Calculated properties

the reaction ScCp2Cl* + Si* → ScCp2* + SiCl* on Sc/Si-terminated ScSi(010) (axes c < a < b) by optB88-vdW//rev-vdW-DF2 (remark: the same calculation in rev-vdW-DF2 missed its lab check; no saddle, and the path may rise further) => barrier along the proposed path, relative to the separately adsorbed reactants 2.55 eV
amorphous Ga-Zn mixed oxide with a molar Ga-to-Zn ratio of 1:2, O atom (bonded to 1 Ga and 3 Zn; 3.12 Å from the defect) at an O vacancy (charge 0; the missing O was bonded to 4 Zn; nearest metals Zn at 1.4 Å, Zn at 1.4 Å, Zn at 1.7 Å, Zn at 3.1 Å and Zn at 3.4 Å) by LAK on r2SCAN geometries (remark: such values missed their lab check; a learned potential made the glass) => ¹⁷O quadrupole coupling C_Q (eQV_zz/h) -2.08 MHz
β-Si3N4(0001) surface terminated with 6.0 NH2 and 6.0 NH per nm², band of the N-H stretch of hydrogen-bonded NH2 bonded to Hf and Si (the higher in wavenumber of 2 such; one mode per cell) at the reacting site before the step N-H* + N-Hf(NH2)3* → (N)2Hf(NH2)2* + NH3 (earlier: HfCl4 binds at N-H and loses Cl as HCl, then NH3 replaces the grafted group's Cl with NH2, releasing HCl (three times)), 1.5 nm² surface cell by rev-vdW-DF2 (remark: such values missed their lab check in r2SCAN+rVV10) => harmonic frequency 3239 cm⁻¹
HfZrO4 (hafnium zirconate) [Pc], C-Y pair (C_{O}–Y_{Hf}), polar orthorhombic phase, Hf and Zr in alternate (001) planes, charge -1, at a 4-fold site of O, C1 symmetry, local vibrational mode: the only one, an asymmetric Zr-C-Hf stretch by RPBE at r2SCAN's lattice (remark: its lab check passed, but had no case like this) => harmonic vibrational frequency 834 cm⁻¹
oxygen-vacancy–nitrogen complex near the interface of an amorphous SiO2 film on amorphous InGaZnO4, depth in a-InGaZnO4 = 2.2 Å, relative to interface 2 by hybrid DFT (HSE06) (remark: one site in one model; the passivant doesn't stay bonded at the defect) => integrated spin density in charge state +5 0.00 μB, shortest bond distance from the N atom, to a neighbouring O, charge state +5 1.224 angstrom, IAO charge of the N atom, charge state +5 0.35 e
transition structure for gas-phase silyl-group transfer between ZrF4 and SiH2Cl2 to form Zr(SiHCl2)F3 and HF, singlet pathway by ωB97X-D3(BJ) => length of the Zr-F bond being cleaved 2.27 angstrom, MBO of the breaking Zr–F bond 0.33, length of the H-Si bond being cleaved 1.99 angstrom, MBO of the breaking H–Si bond 0.29, bond-forming Zr···Si distance 2.88 angstrom, Mayer bond order of the developing zirconium–silicon bond 0.42
α-aluminum(III) oxide, C-vacancy pair (C_{O}–V_{O}), overall spin moment 0 μB when the defect charge is 0, 1 μB when it is -1 by hybrid DFT (HSE06) (remark: a lower electronic state was found; such values missed their lab check) => spectral width of the emission at T = 0 K (e⁻ capture, initial q = 0) 0.71 eV, emission linewidth at 0 K for hole capture by the -1 charge state 0.67 eV
bare Ge(100), with buckled dimers (p(2×2)), Cl atom (in Cl3Si; bonded to Si; one of 3 alike) of the adsorbed product of the step SiCl3* → SiCl2* + Cl* (earlier: Si2Cl6 dissociates at its bond to SiCl3; SiCl3 = trichlorosilyl), coverage 0.78 per nm² by PBEsol ΔSCF on r2SCAN+rVV10 geometries (remark: its lab check passed, but had no case like this; the product may have lower forms) => Cl 2p3/2 BE (vs. E_vac of the adsorbate-free surface, one-point calibration to experiment) 204.31 eV
monoclinic gallium sesquioxide, Al-Li pair (Al_{Ga}–Li_{Ga}), charge 0, spin 1, on the Ga site with 4 O at a mean 1.84 Å and the Ga site with 6 O at a mean 2.00 Å, about C1 symmetry, nucleus: O with 1 Ga at 1.90 Å, 1 Al at 1.94 Å and 1 Li at 1.98 Å, 3.06 Å from the atom with the most spin by r2SCAN on HSE06 geometries (remark: in a test radical the isotropic part was over 25% off the all-electron value) => Fermi contact hyperfine coupling a_iso of ¹⁷O -49.3 MHz, anisotropic ¹⁷O hyperfine coupling constant b (A∥ = a + 2b) -56.8 MHz
gaseous CoI3, name: cobalt triiodide by binary-encounter-Bethe (BEB) theory on G0W0 levels//ωB97X-D3(BJ) (remark: not checked against measurements) => total cross section for ionization by electron impact at 70 eV 19.1 Å², total cross section for ionization by electron impact at 100 eV 17.8 Å², total cross section for ionization by electron impact at 200 eV 13.6 Å², total cross section for ionization by electron impact at 500 eV 7.86 Å², total cross section for ionization by electron impact at 1000 eV 4.77 Å²
clean Cu(100), Xe atom (bonded to Cu of the surface) of reacted XeF2 (split into Xe (on Cu) and 2 × F (on Cu)), 0.99 nm⁻² coverage by r2SCAN+rVV10 (remark: other products may be lower) => Xe–Cu bond length to the surface 3.10 angstrom, Δz above the uppermost heavy atom of the adsorbate-free surface 3.1 angstrom
amorphous In-Zn mixed oxide with a molar In-to-Zn ratio of 1:2, O atom (bonded to 3 In and 1 Zn; 2.92 Å from the defect) at an O vacancy with two H 4.3 Å away (charge 0; as two H on metals; the missing O was bonded to 4 In; the metals nearest to the vacant site are In at 2.2 Å, In at 2.7 Å, In at 2.7 Å, In at 2.9 Å and Zn at 3.0 Å) by HSE06 on r2SCAN geometries (remark: such values missed their lab check; a learned potential made the glass; includes a lasting rearrangement of the glass) => ¹⁷O quadrupole coupling C_Q (eQV_zz/h) 2.75 MHz